With r2SCAN, we obtain for a substitutional O at the N dangling-bond site (two Si back-bonds) close to the interface of Si2N2O and Si(001) (distance from interface 1 into the amorphous Si2N2O: 0.4 Å) (remark: one site in one model; the defect moves or rebonds away from this site; not checked against measurements) a ΔE of passivation with O2 and N2 molecular references at EF = E_midgap(Si), negative = exothermic of -3.16 eV. With DD-r2SCAN, we obtain for molybdenum on a lattice site in diamond (carbon) (charge-state-specific ground-state geometry) a minimum principal component of the elastic dipole tensor, charge state +1, Fermi level at the valence band maximum (positive for expansion) of 36.8 eV, an intermediate principal value of the elastic dipole tensor (positive = expansive) for charge state +1, Fermi level at the VBM of 36.8 eV and a largest principal value of the elastic dipole tensor in charge state +1 with the Fermi level at the VBM (positive for lattice expansion) of 50.8 eV.